clean (001)-oriented C54 TiSi₂ surface, N atom (bonded to 2 C and Hf, and to Ti of the surface; one of 2 alike) of intact adsorbed Hf(NEtMe)4, adsorbed at a surface density of 0.64 × 10¹⁴ per cm²
functional: r²SCAN ΔSCF on r²SCAN+rVV10 geometries
remark: not checked against measurements; the thin slab distorts; the surface is metastable, as it has a lower form
core-level N 1s binding-energy shift (relative to N bonded to 2 C and Hf in gaseous Hf(NEtMe)4, after adding the adsorbate-free surface's work function): -0.68 eV
initial-state part of the N 1s shift (relative to N bonded to 2 C and Hf in gaseous Hf(NEtMe)4, after adding the adsorbate-free surface's work function): 1.31 eV
final-state (screening) part of the N 1s shift (relative to N bonded to 2 C and Hf in gaseous Hf(NEtMe)4, after adding the adsorbate-free surface's work function): -1.99 eV

wurtzite GaN (P63mc), B on Ga's site next to In on Ga's site, charge 0, atom: N with 1 B at 1.62 Å, 2 Ga at 1.98 to 1.99 Å and 1 In at 2.14 Å, 1.6 Å from the defect
functional: HSE06 ΔSCF on r²SCAN geometries
remark: such values missed their lab check
change in nitrogen 1s binding energy from its perfect-crystal value: 0.06 eV